Calculated properties

hexagonal Ir$_{2}$Si (iridium silicide) in P6$_{3}$/mmc, hexagonal (lattice parameters set to Pt$_{2}$Si values) was studied in DFT (PBE), where its average nearest-neighbor distance equals 2.516 Å and its avg. 1NN shell distance (Ir site) equals 2.789 Å. Sr3CuFe2O6 in P4/mmm (-0.8% biaxial strain in the (001) plane) was studied in DFT (PBEsol), where its volume per atom equals 13 Å^3/atom. A 2D sheet of SnPtS$_{4}$ (tin platinum sulfide) (strained -1% along both in-plane axes) was studied in DFT (PBEsol), where its electron affinity (EA) equals 5.0 eV. NbMoSSe3 in P3m1 was studied in r²SCAN+rVV10 (remark: doubtful: it includes the strain energy of another functional's geometry), where its formation enthalpy equals -0.9 eV atom⁻¹. tetragonal SnZnO$_{2}$ (tin zinc oxide) in P4mm, tetragonal (external pressure of 4 GPa) was studied in rev-vdW-DF2, where its computed direct band gap equals 1.011 eV. Within revPBE+D3(BJ), Cd2SeTe in R-3m (+2.4% uniaxial strain along [0001]) is found to have a volume per atom of 25 Å^3/atom. Within DFT (PBE), trigonal In$_{2}$HfTiSi$_{2}$ (indium hafnium titanium silicide) in P$\bar{3}$m1, trigonal is found to have a crystal density of 7.630 g/cm3, an average nearest-neighbor distance of 2.780 Å, a cell length a of 4.771 Å, a unit-cell parameter c of 5.654 Å and an average distance from the Ti site to its 14 nearest neighbors of 3.048 Å. Within DFT (PBEsol), orthorhombic Li$_{2}$AgCl$_{3}$ (lithium silver chloride) in Immm, orthorhombic (+2.4% (100) biaxial strain) is found to have a volume per atom of 18 Å^3/atom.